| Formula | Space group | Case | Method | Remark | Result | lab value |
|---|---|---|---|---|---|---|
| willemite-II Si3N4 | - | Ge substitutional on Si (Ge_Si), 1 in 12 | MACE-MPA-0 (machine-learned potential) | - | substitutional energy 2.5 eV | - |
| ordered Ge0.5Si0.5O2(1 0 0) surface | Cmmm, No. 65 | 12.1 Å film | DFT (PBEsol) | - | ionization potential 8.1 eV | - |
| ordered Mg0.5Zn0.5GeO3 | R3, No. 146 | neutral Mg antisite on the Ge site (Mg_Ge) (site 2 of 2), 40-atom cell | DFT (PBE) | - | net spin magnetisation per cell 1.999 μB; largest on-site spin moment 0.167 μB | - |
| GaP | R-3m, No. 166 | As substitutional on P (As_P), under +0.75% of biaxial strain in the (0001) plane, 1 in 14 | PBE+D3 | - | calculated widest band gap in the vicinity of the Fermi level 0.766 eV; calculated energy gap between occupied and unoccupied states 0.766 eV | undoped GaP (phase not stated): band gap = 2.25 eV (300 K, thermal band gap) |
| Zn2Al5 | C2/m, No. 12 | - | rSCAN | - | near-Fermi-level density of states (DOS, window half-width ≈ 0.4 eV) 0.361 states/eV per atom | - |
| Mg3Sb2 | P-3m1, No. 164 | Ag substitutional on Mg (Ag_Mg) (6-fold site), under -1.5% of biaxial strain in the (0001) plane, 1 in 27 | DFT (PBEsol) | doubtful | net spin magnetisation per cell 0.500 μB; largest on-site spin moment 0.049 μB | - |
| GeSb2Se4 | - | neutral missing Sb atom (V_Sb) (site 2 of 2) in a sheet, 28-atom cell | vdW-DF-C09 | doubtful | work function 5.9 eV | - |
| Mo3ReS8 | Pmm2, No. 25 | - | PBE+D3(BJ) | - | near-Fermi-level density of states (DOS, window half-width ≈ 0.4 eV) 0.242 states/eV per atom | - |
| BaSrBi6 | P4/mmm | - | PBEsol+D3(BJ) | - | calculated band-gap energy 0.0 eV | - |
| HfPtSi2 | Pmc21, No. 26 | under -1.2% of biaxial strain in the (010) plane (on the ordered crystal's own axes) | r2SCAN meta-GGA | doubtful: the average over energy may be far from the value at the Fermi level itself, and can even change the other way | near-Fermi-level density of states (DOS, window half-width ≈ 0.4 eV) 0.420 states/eV per atom | - |
| ordered Cd0.4Zn0.6S0.8Te0.2 | R3m, No. 160 | - | Stillinger-Weber (force field) | - | compression modulus 88 GPa | - |
| As3PNb4O16 | P1, No. 1 | - | DFT (PBE) | doubtful: it includes the strain energy of another functional's geometry | E_mix (ref. AsNbO4 and PNbO4, both Pna21) -2.651 meV atom⁻¹ | - |